Relaxed structures from a DFT study of the aqueous equilibrium [ReO3(OH)(H2O)] + C2H2O4 ⇌ [ReO3(C2HO4)(H2O)2]; ligand, in any protonation state: oxalate

They can include metastable forms and fragments. Learned potentials proposed many of the starting structures.

A dissolved species (2 C, 5 H, 9 O and 1 Re atoms, singlet), relaxed in B3LYP-D4 in a continuum of water:
17
pbc="F F F"
Re -0.961 0.219 1.725
O 3.012 0.191 -2.203
C 2.364 0.834 -1.247
O 2.633 1.964 -0.914
C 1.224 0.004 -0.596
O 1.017 -1.132 -1.035
O 0.606 0.604 0.34
O 0.147 -0.483 2.824
O -2.495 -0.325 2.26
O -0.949 1.885 2.123
O -0.955 -1.685 0.578
O -2.068 0.848 -0.148
H 2.629 -0.705 -2.314
H -1.808 -1.939 0.187
H -0.269 -1.696 -0.149
H -1.531 1.259 -0.847
H -2.597 0.157 -0.583

A dissolved species (2 C, 3 H, 8 O and 1 Re atoms, singlet), relaxed in B3LYP-D4 in a continuum of water:
14
pbc="F F F"
Re -0.359 1.339 0.889
O 0.872 -0.358 0.953
C 0.594 -1.47 0.361
O 1.238 -2.501 0.373
C -0.734 -1.375 -0.418
O -1.173 -2.403 -1.063
O -1.339 -0.304 -0.389
O -1.324 0.801 2.196
O -1.385 2.396 0.013
O 0.817 2.346 1.613
O 0.834 1.342 -1.042
H -0.56 -3.165 -0.971
H 0.727 2.152 -1.572
H 1.791 1.2 -0.943

A dissolved species (2 C, 3 H, 8 O and 1 Re atoms, singlet), relaxed in B3LYP-D4 in a continuum of water:
14
pbc="F F F"
Re 0.581 -1.06 -0.041
O -3.219 0.287 -0.686
C -2.106 0.074 -0.267
O -1.213 -0.692 -0.861
C -1.55 0.671 1.051
O -0.328 0.269 1.266
O -2.199 1.406 1.763
O 0.171 -2.466 0.798
O 1.129 -1.602 -1.556
O 1.004 0.985 -0.973
O 2.152 -0.69 0.883
H 1.726 1.012 -1.625
H 1.14 1.739 -0.373
H 2.71 0.067 0.621

A dissolved species (2 C, 5 H, 9 O and 1 Re atoms, singlet), relaxed in B3LYP-D4 in a continuum of water:
17
pbc="F F F"
Re -1.218 0.29 1.522
O 3.21 0.27 -1.888
C 2.387 0.946 -1.106
O 2.508 2.127 -0.885
C 1.248 0.079 -0.499
O 1.219 -1.12 -0.798
O 0.446 0.716 0.256
O -0.164 -0.27 2.748
O -2.745 -0.341 1.972
O -1.359 1.974 1.804
O -1.015 -1.641 0.42
O -2.16 0.677 -0.482
H 2.93 -0.669 -1.928
H -0.146 -1.698 -0.071
H -1.082 -2.414 1.005
H -1.623 1.196 -1.107
H -2.437 -0.123 -0.963

A dissolved species with 12 outer waters (2 C, 29 H, 21 O and 1 Re atoms, singlet), relaxed in B3LYP-D4 in a continuum of water:
53
pbc="F F F"
Re 0.382 -0.826 2.883
O 4.746 1.218 0.446
C 4.358 0.555 1.493
O 4.948 0.575 2.564
C 3.106 -0.337 1.374
O 3.176 -1.403 0.752
O 2.09 0.108 2.017
O 1.432 -1.992 3.58
O -1.17 -1.567 2.974
O 0.318 0.421 4.057
O 0.609 -2.02 0.968
O -0.45 0.488 1.401
H 4.127 1.135 -0.423
H 1.579 -2.035 0.759
H 0.315 -2.97 1.112
H 0.139 0.827 0.654
H -1.266 0.127 0.929
O -3.13 -2.715 1.313
H -2.457 -2.49 1.987
H -2.775 -3.501 0.869
O -2.437 3.636 0.293
H -3.116 2.959 0.06
H -2.907 4.5 0.282
O 3.586 -1.586 -2.097
H 2.789 -1.955 -2.538
H 3.457 -1.742 -1.143
O -0.483 3.476 -1.556
H -0.905 3.436 -2.427
H -1.233 3.567 -0.905
O -4.222 1.629 -0.366
H -4.495 1.679 -1.295
H -3.629 0.84 -0.315
O 1.291 -2.507 -3.439
H 1.258 -2.198 -4.358
H 1.175 -3.47 -3.494
O 0.787 1.22 -0.792
H 0.395 0.435 -1.251
H 0.308 2.022 -1.132
O -2.46 -0.433 -0.04
H -1.898 -0.712 -0.794
H -2.782 -1.276 0.369
O -0.274 -1.167 -1.575
H 0.199 -1.657 -2.284
H 0.043 -1.553 -0.731
O -0.176 -4.51 1.37
H -0.717 -4.559 2.174
H -0.759 -4.829 0.662
O -3.657 6.151 0.281
H -3.903 6.44 -0.612
H -4.49 6.176 0.779
O 3.352 1.076 -1.603
H 3.425 0.134 -1.908
H 2.403 1.18 -1.323

A dissolved species with 12 outer waters (2 C, 29 H, 21 O and 1 Re atoms, singlet), relaxed in B3LYP-D4 in a continuum of water:
53
pbc="F F F"
Re -3.869 0.81 1.526
O 0.548 1.105 -1.924
C -0.456 1.631 -1.275
O -0.621 2.836 -1.204
C -1.466 0.663 -0.601
O -1.526 -0.513 -0.977
O -2.184 1.231 0.28
O -3.353 2.073 2.566
O -5.013 -0.07 2.454
O -4.83 1.603 0.342
O -2.356 -0.457 2.418
O -3.921 -0.981 0.171
H 0.636 0.085 -1.951
H -1.357 -0.283 2.26
H -2.531 -1.43 2.345
H -3.107 -0.997 -0.395
H -3.866 -1.816 0.705
O -1.131 -3.262 0.01
H -0.315 -3.476 0.533
H -1.117 -2.295 -0.116
O 2.758 2.192 -0.266
H 3.065 3.059 -0.638
H 2.204 1.799 -0.964
O 1.219 -1.35 -2.11
H 0.644 -2.127 -2.36
H 1.98 -1.37 -2.711
O 4.159 0.154 0.872
H 3.776 0.948 0.423
H 4.914 -0.109 0.324
O 1.898 -1.366 0.585
H 1.691 -1.368 -0.377
H 2.76 -0.891 0.68
O -3.124 -2.963 1.783
H -2.405 -3.293 1.184
H -3.486 -3.722 2.263
O 0.148 -0.007 2.191
H 0.385 0.943 2.045
H 0.72 -0.515 1.565
O 1.109 -3.776 1.474
H 1.653 -4.488 1.106
H 1.551 -2.934 1.193
O -0.288 -3.52 -2.595
H -1.038 -3.374 -3.192
H -0.682 -3.563 -1.69
O 3.381 4.619 -1.313
H 2.538 4.712 -1.825
H 4.083 4.593 -1.981
O 0.94 4.734 -2.547
H 0.411 4.027 -2.115
H 0.961 4.492 -3.486
O 0.915 2.59 1.75
H 1.599 2.496 1.043
H 1.398 2.919 2.523
